Calculated properties

Calculations on SmPr2K3Se6 (No. 12) with r²SCAN+rVV10 shifted to the HSE06 gap (remark: 4f levels left out) yield an onset of direct absorption at 1 per μm of 3.22 eV, a theoretical onset above band gap of 0.59 eV, an onset of direct absorption at 10 per μm of 3.34 eV, a direct absorption at 589 nm of 0.00 per μm and an efficiency of an ideal solar cell 0.5 μm thick by direct absorption of 2.2 %. Calculations on PuRb5O6 (No. 12) with r²SCAN shifted to the HSE06 gap yield an onset of direct absorption at 1 per μm of 3.52 eV, a theoretical onset above band gap of 0.06 eV, an onset of direct absorption at 10 per μm of 3.58 eV, a direct absorption at 589 nm of 0.00 per μm and an efficiency of an ideal solar cell 0.5 μm thick by direct absorption of 1.2 %.